At the RPA@PBEsol//r2SCAN+rVV10 level, PH3 adsorbed on Si(100)-(2×1), with one H on each dimer atom (coverage 0.85 per nm², intact) (remark: not checked against measurements) shows an adsorption energy (negative if bound) of -0.16 eV. At the RPBE-D3//r2SCAN+rVV10 level, AlBr₃ adsorbed on hydroxylated α-cristobalite SiO₂(101) with 4.9 single Si–OH groups per nm² (adsorbed as the whole molecule, 0.61 per square nanometre) (remark: the same calculation in r2SCAN+rVV10 missed its lab check; counts from the monomer, though the vapour can be largely dimers) shows an adsorption energy (negative if bound) of -1.36 eV. At the r2SCAN+rVV10 level, BuNH2 adsorbed on hydroxylated α-Al2O3(0001), with 15.3 bridging OH per nm² (adsorbed as the whole molecule, 0.73 per square nanometre) (remark: not checked against measurements) shows an adsorption energy (negative if bound) of -0.77 eV. According to RPBE-D3//r2SCAN+rVV10, Hf(OtBu)4 adsorbed on hydroxylated monoclinic HfO2(-111), with 2.3 terminal OH and 2.3 bridging OH per nm² (coverage 0.57 per nm², intact) (remark: not checked against measurements) has an adsorption energy (negative if bound) of -2.07 eV.